{"formula": "Sr2AuAl", "sg": "R3m", "case": "(11-20) facet, 4.5 Å thick film", "xc": "DFT-PBEsol", "work function φ [eV]": 2.93}
{"formula": "SrPd4In6", "sg": "I-42m", "case": "(001) facet, 10.0 Å thick film", "xc": "r2SCAN+D3(BJ)-ATM", "work function φ [eV]": 4.20}
{"formula": "Th2Ge", "case": "(101) film, about 12 Å thick, with Zn for the outermost Ge", "xc": "DFT-PBEsol", "work function φ [eV]": 3.22}
{"formula": "ScAuAg", "case": "slab model of the (110) surface, ≈7 Å thick, Ag → Cd substitution at the outermost Ag sites", "xc": "DFT-HSE06", "work function φ [eV]": 4.28}
{"formula": "RuSb", "sg": "Pnma", "case": "(010) facet, 5.7 Å thick film", "xc": "DFT-HSE06", "work function φ [eV]": 4.59}
{"formula": "Ca5RhPd4", "sg": "P4/mmm", "case": "(110) facet, 9.9 Å thick film", "xc": "DFT-HSE06", "work function φ [eV]": 3.00}
{"formula": "YGe", "sg": "Pnma", "case": "(100) facet, 15.8 Å thick film", "xc": "DFT-r2SCAN", "work function φ [eV]": 2.34}
{"formula": "Ti2V2Mn", "sg": "I4/mmm", "case": "(110) surface, 8.5 Å film", "xc": "HISS", "work function φ [eV]": 4.85}
{"formula": "Fe2Pt3", "sg": "Fdd2", "case": "(010) facet, 6.5 Å thick film", "xc": "DFT-r2SCAN", "work function φ [eV]": 4.75}
{"formula": "La2Pd6Sn", "sg": "P-3m1", "case": "(10-11) surface, 3.9 Å film", "xc": "r2SCAN+D3(BJ)-ATM", "work function φ [eV]": 3.06}
{"formula": "Y3RhGa3Sn2", "sg": "P-62m", "case": "(10-10) surface, 18.6 Å film", "xc": "optB86b-vdW", "work function φ [eV]": 3.63}
{"formula": "MgRh5Zn4", "sg": "P4/mmm", "case": "(110) facet, 4.2 Å thick film", "xc": "DFT-HSE06", "work function φ [eV]": 4.58}
{"formula": "HfTiSi", "sg": "Pnma", "case": "(010) facet, 9.1 Å thick film", "xc": "MGGAC", "work function φ [eV]": 3.93}
{"formula": "BaZnSn", "sg": "P6_3/mmc", "case": "(11-20) facet, 7.0 Å thick film", "xc": "GAM", "work function φ [eV]": 3.33}
{"formula": "Ti2RuSi2", "case": "(100) film, about 9 Å thick (on the ordered crystal's own axes), with V for the outermost Ti", "xc": "rev-vdW-DF2", "work function φ [eV]": 4.82}
{"formula": "Ta4GeSi", "case": "slab model of the (101) surface, ≈8 Å thick, Ge → Ti substitution at the outermost Ge sites", "xc": "DFT-PBEsol", "work function φ [eV]": 4.05}